According to r2SCAN on HSE06 geometries, the Ti_{B} defect in boron nitride in F-43m, No. 216 (charge 0, spin 1/2, about D2d symmetry, nucleus: Ti with 4 N at 1.85 Å, part of the defect and with the most spin) (remark: transition-metal guests' couplings missed their lab check; the orbital term is left out, and may be large; in a test radical the isotropic part was over 25% off the all-electron value) has a ⁴⁷Ti anisotropic hyperfine coupling b (A∥ = a + 2b) of 14.4 MHz.
At the HSE06 level, S on C's site next to Ti on Si's site in 4H-SiC in P63mc (4H polytype, charge 0, spin 1, on the quasi-cubic site of C and the quasi-cubic site of Si, about C3v symmetry, nucleus: Ti with 4 C at 2.05 to 2.50 Å and 1 S at 2.31 Å, part of the defect and with the most spin) (remark: transition-metal guests' couplings missed their lab check; the orbital term is left out, and may be large) shows a ⁴⁷Ti anisotropic hyperfine coupling b (A∥ = a + 2b) of -4.66 MHz.
At the HSE06 level, Al on Ti's site next to F on O's site in rutile TiO2 in P42/mnm (charge -1, spin 1/2, about C1 symmetry, nucleus: Ti with 6 O at 1.88 to 2.06 Å, 2.89 Å from the atom with the most spin) (remark: hardly checked against measurements for such a metal; the orbital term is left out, and may be large) shows a ⁴⁷Ti anisotropic hyperfine coupling b (A∥ = a + 2b) of 0.91 MHz.